Computed values

- low-density amorphous structure of InGaZnO4 at 5.24 grams per cubic centimetre, Zn atom (bonded to 3 O; to 4 O without the defect; 2.51 Å from the defect) at an O vacancy (charge 0; the missing O was bonded to 2 Ga and 2 Zn; nearest metals Ga at 1.5 Å, Ga at 1.6 Å, Zn at 2.5 Å, Zn at 3.3 Å and Zn at 3.6 Å): r²SCAN (remark: not checked against measurements; a learned potential made the glass; with the core hole its sign may differ) initial-state Zn 1s binding-energy shift (relative to its element's mean in the defect-free film) 0.82 eV, initial-state Zn 1s binding-energy shift (relative to the same atom without the defect) 0.14 eV